Compound & Symmetry & Method & Result \\
\hline
MgLu3N & Pm-3m, #221 & r2SCAN & electronic DOS in a window of about ±0.2 eV centered on the Fermi energy 0.895 states/eV per atom; polycrystalline shear modulus in the Voigt-Reuss-Hill approximation 55.13 GPa; E_Hill 136.7 GPa; C11 139.2 GPa; C12 61.49 GPa; C44 69.67 GPa \\
T′-La2CuO4 & I4/mmm & WC & electronic DOS in a window of about ±0.2 eV centered on the Fermi energy 0.141 states/eV per atom \\